According to DFT-r2SCAN, the Ca-Au-Zn compound Ca2Au3Zn2 in C2/m has a colour CIELAB (L*) of 86, a colour CIELAB (a*) of 0.00, a colour CIELAB (b*) of 3 and a colour CIELAB (C*) of 3.
At the DFT-r2SCAN level, RbAlBP2O9H in P21/c shows a formation energy of -2.54 eV per atom.
According to r2SCAN+rVV10, C20H36N2O4 in P-1 has a formation energy of -0.27 eV per atom.
According to DFT-HSE06, spinel FeCo2S4 has a calculated least direct gap of 1.94 eV.